Formula & System & Functional & Remark & 0 K thermochemical threshold energy [eV] \\
\hline
reaction CH$_{2}$FCH$_{2}$(g) + e⁻ → CH$_{2}$F⁻(g) + CH$_{2}$(g) & parent molecule: 2-fluoroethyl radical & B2GP-PLYP-D3(BJ)//ωB97X-D3(BJ) & not checked against measurements & 4.13 \\
gas-phase dissociative ionization e⁻ + Co(MeCp) → Co + MeCp⁺ + 2 e⁻ & - & ωB97M-V//ωB97X-D3(BJ) & not checked against measurements; unsure, as CCSD(T) disagrees; a ground state's spin is unsure & 10.92 \\
gas-phase dissociative ionization e⁻ + PtMe(cod) → Pt(cod) + CH3⁺ + 2 e⁻ & cod: 1,5-cyclooctadiene & B2GP-PLYP-D3(BJ)//ωB97X-D3(BJ) & not checked against measurements & 12.40 \\
gas-phase dissociative ionization e⁻ + PdMe → Pd⁺ + CH3 + 2 e⁻ & - & CCSD(T)//ωB97X-D3(BJ) & not checked against measurements & 10.13 \\
the gas-phase ion-pair formation e⁻ + AlMe(OH) → AlMe⁺ + OH⁻ + e⁻ & - & PBE0-D3(BJ)//ωB97X-D3(BJ) & not checked against measurements & 10.04 \\
gas-phase dissociative ionization e⁻ + tmeda → CH3NCH2CH2N(CH3)2⁺ (rearranged) + CH3 + 2 e⁻ & parent molecule: tetramethylethylenediamine & CCSD(T)//ωB97X-D3(BJ) & - & 8.05 \\
loss of Cl⁻ from FeOCl$_{2}$ on gas-phase electron attachment to leave neutral FeOCl & - & ωB97M-V//ωB97X-D3(BJ) & not checked against measurements; the double hybrid and the other functionals disagree; a ground state's spin is unsure & -1.40 \\
H⁺ fragment ion production via e⁻ + WH$_{2}$F$_{4}$ → WHF$_{4}$ + H⁺ + 2e⁻ in the gas phase & - & CCSD(T)//ωB97X-D3(BJ) & not checked against measurements & 15.69 \\
gas-phase dissociative ionization e⁻ + GaHMeCl → GaMeCl⁺ + H + 2 e⁻ & - & r2SCAN-D4//ωB97X-D3(BJ) & not checked against measurements & 10.29 \\
dissociative attachment of a free electron to VOBr$_{2}$ (gas phase, products VOBr⁻ and Br) & - & r2SCAN-D4//ωB97X-D3(BJ) & not checked against measurements & 1.88 \\
gas-phase dissociative electron attachment e⁻ + EtCHO → C2H5 + HCO⁻ & parent molecule: propanal & CCSD(T)//ωB97X-D3(BJ) & not checked against measurements & 3.22 \\
the gas-phase dissociative ionization e⁻ + GeF4(NHMe2) → GeF4 + HNMe2⁺ + 2 e⁻ & - & r2SCAN-D4//ωB97X-D3(BJ) & not checked against measurements & 8.99 \\
gas-phase dissociative ionization e⁻ + GaCl(OiPr) → GaCl⁺ + OiPr + 2 e⁻ & - & ωB97M-V//ωB97X-D3(BJ) & not checked against measurements & 11.37 \\
gas-phase dissociative electron attachment e⁻ + Ti(allyl)Cl3 → TiCl3 + allyl⁻ & - & ωB97M-V//ωB97X-D3(BJ) & not checked against measurements & 1.15 \\
electron-induced dipolar dissociation of gaseous GaI$_{3}$ into I⁻ and GaI$_{2}$⁺ & - & CCSD(T)//ωB97X-D3(BJ) & not checked against measurements & 7.16 \\
gas-phase ion-pair formation e⁻ + GaMe(O2CH) → GaMe⁺ + O2CH⁻ + e⁻ & - & PBE0-D3(BJ)//ωB97X-D3(BJ) & not checked against measurements & 7.47 \\